First-principles data

## Sc2MnCuC [No. 123]
PET-OMat-S (machine-learned potential) results
remark: not the ground state
second-order elastic constant C44: 49.00 GPa
Poisson's ratio from the Hill-averaged bulk and shear moduli: 0.240
polycrystalline longitudinal sound velocity: 6.397 km s⁻¹
polycrystalline transverse sound velocity: 3.741 km s⁻¹
elastic-constant Debye temperature TD: 499.6 K

## B3 MgSe, +3% biaxial strain parallel to (001)
mBJ results
median energy of optical transitions: 7.276 eV